Crystal	Symmetry	Case	Functional	Remark	Lowest value of q among the stable charge states [e]
ordered Sc0.125Al0.875N	Cm	Ti interstitial defect (Ti_i), ordered phase of the alloy	DD-RSH-CAM	a lower state may be missing; a charge may not be stable; this method missed its lab check	-3
monoclinic zirconia	P2_1/c	substitutional Mn impurity at the Zr site (Mn_Zr)	DD-RSH-CAM	a further charge may be stable; this method missed its lab check	-2